Calculated properties

crystal, case, functional, remark, result
glassy GeSe, "one H2O molecule, lowest-energy interstitial site of one cell, centre 3.1 Å from the nearest pristine host atom, shortest contact with the host O···Ge 3.01 Å, static configuration", r2SCAN+rVV10, a learned potential made the glass, 7th largest harmonic wavenumber of the guest species with the host immobilized 110 cm-1; 8th largest harmonic wavenumber of the guest species with the host immobilized 80 cm-1; 9th largest harmonic wavenumber of the guest species with the host immobilized 80 cm-1
amorphous As2Se3, "one H2 molecule, at one cell's bottleneck, centred 1.52 Å from the nearest atom of the undisturbed glass, closest contact H to Se 2.63 Å, at the transition state", r2SCAN+rVV10, a learned potential made the glass, highest harmonic vibrational wavenumber of the guest in the rigid glass 4230 cm-1; 2nd largest harmonic wavenumber of the guest species with the host immobilized 470 cm-1; rigid-host harmonic frequency ω of guest mode 3 (in descending order of frequency) 340 cm-1; 4th largest harmonic wavenumber of the guest species with the host immobilized 280 cm-1; 5th largest harmonic wavenumber of the guest species with the host immobilized 270 cm-1
organosilicate glass (SiCOH) with one methyl group to each Si (modelled as Si22C22O33H66), "one Kr atom, at one cell's bottleneck, centred 1.96 Å from the nearest atom of the undisturbed glass, closest contact Kr to H 2.66 Å, at the transition state", r2SCAN+rVV10, the glass is a bond-switching model, highest harmonic vibrational wavenumber of the guest in the rigid glass 120 cm-1; 2nd largest harmonic wavenumber of the guest species with the host immobilized 80 cm-1
glassy La2Si2O7, "one H2O molecule, lowest-energy interstitial site of one cell, centre 1.77 Å from the nearest pristine host atom, shortest contact with the host H···O 1.46 Å, static configuration", r2SCAN+rVV10, "a learned potential made the glass; bonds of the glass change; for the intact gas, which may also react with the glass; the energy may include a settling of the glass; a lower site may be missing", 7th largest harmonic wavenumber of the guest species with the host immobilized 380 cm-1; 8th largest harmonic wavenumber of the guest species with the host immobilized 290 cm-1; 9th largest harmonic wavenumber of the guest species with the host immobilized 160 cm-1
amorphous SiO2 with one OH group to six Si (modelled as Si36O75H6), "one CO2 molecule, at one cell's bottleneck, in a ring of 11 Si and 11 O atoms, centred 1.91 Å from the nearest atom of the undisturbed glass, closest contact O to H 2.18 Å, at the transition state", r2SCAN+rVV10, the glass is a bond-switching model, 7th largest harmonic wavenumber of the guest species with the host immobilized 200 cm-1; 8th largest harmonic wavenumber of the guest species with the host immobilized 140 cm-1
amorphous Ga2O3, "one Ar atom, at one cell's bottleneck, in a ring of 5 Ga and 5 O atoms, centred 1.12 Å from the nearest atom of the undisturbed glass, closest contact Ar to O 2.57 Å, at the transition state", r2SCAN+rVV10, a learned potential made the glass; bonds of the glass change; a lower path may be missing, highest harmonic vibrational wavenumber of the guest in the rigid glass 290 cm-1; 2nd largest harmonic wavenumber of the guest species with the host immobilized 250 cm-1
glassy Hf2Si2O5N2, "one H2 molecule, lowest-energy interstitial site of one cell, centre 2.5 Å from the nearest pristine host atom, shortest contact with the host H···O 2.47 Å, static configuration", r2SCAN+rVV10, a learned potential made the glass, highest harmonic vibrational wavenumber of the guest in the rigid glass 4350 cm-1; 2nd largest harmonic wavenumber of the guest species with the host immobilized 570 cm-1; rigid-host harmonic frequency ω of guest mode 3 (in descending order of frequency) 510 cm-1; 4th largest harmonic wavenumber of the guest species with the host immobilized 390 cm-1; 5th largest harmonic wavenumber of the guest species with the host immobilized 340 cm-1; 6th largest harmonic wavenumber of the guest species with the host immobilized 220 cm-1
amorphous Al3O3N, "one triplet O2 molecule, at one cell's lowest site, centred 2.18 Å from the nearest atom of the undisturbed glass, closest contact O to Al 2.16 Å, at rest", r2SCAN+rVV10, "a learned potential made the glass; the search can miss sites where the gas takes an electron or reacts; the gas is partly an ion, which semilocal DFT favours; another electronic state may be lower", highest harmonic vibrational wavenumber of the guest in the rigid glass 1390 cm-1; 2nd largest harmonic wavenumber of the guest species with the host immobilized 360 cm-1; rigid-host harmonic frequency ω of guest mode 3 (in descending order of frequency) 310 cm-1; 4th largest harmonic wavenumber of the guest species with the host immobilized 220 cm-1; 5th largest harmonic wavenumber of the guest species with the host immobilized 170 cm-1; 6th largest harmonic wavenumber of the guest species with the host immobilized 160 cm-1